Calculated properties

With a mean-field microkinetic model on optB88-vdW//rev-vdW-DF2 (worse than guessing on published processes), we obtain for thermal ALD of Ir on Ir(211) from Ir(MeCp)(chd), then O2 (doses: 10 Pa for 2 s then 100 Pa for 10 s, with 5 s purges, chd: 1,3-cyclohexadiene) (remark: this model missed its lab check; every site acts as a step edge in the model; the precursor already loosens a ligand as it lands; the model has no sink for the precursor's carbon, so any that stays limits growth; crowding rests on a rough rule; unlimited, CVD-like growth from an endless supply of gas, with solid C favoured; the outcome rests on a by-product's vapour pressure, which is very unsure) a net areal density of Ir atoms added per cycle at 400 °C of 210 atoms/nm².